First-principles data

Compound & Space group & System & Method & Remark & Result \\
\hline
SrZrN$_2$ & #166 & (0001) biaxial strain, ε = +2.4% & vdW-DF2 & - & strain energy 17.69 meV per atom; direction-averaged in-plane stress σ$_{ip}$ (positive for tension) 7.255 GPa \\
Sc$_4$TeSe$_5$ & #5 & - & HSE06 & - & calculated band gap 1.73 eV \\
Ti10CdIn & C2/m & -1% uniaxial strain along [100] & optPBE-vdW & - & calculated band gap 0.00 eV \\
Cs5K3S2Se2 & Cm & -1.2% uniaxial strain along [100] & r2SCAN & without LO-TO splitting & ω$_{max}$(Γ) 174 1/cm \\
SrTiSi$_2$O$_7$ & #63 & - & SevenNet-l3i5+D3(BJ) (machine-learned potential) & - & atomic volume 12.6 Å3/atom \\
CdMg2S2Se & Imm2 & - & r2SCAN & - & average electron effective mass 0.23 m_e \\
Rh$_2$Ga$_2$Ge & #164 & - & PBEsol & - & atomic volume 15.4 Å3/atom \\
Al$_2$NP & #31 & - & PBEsol & - & Debye temperature Θ$_D$ from the average sound velocity 578.4 K \\